Rh(acac)(CO)2 adsorbed on Rh(211) precovered with 5.6 CH3 per nm², 1.78 nm² cell, acac: acetylacetonate
functional: rev-vdW-DF2
r(Rh–C) within the adsorbate: 1.99 Å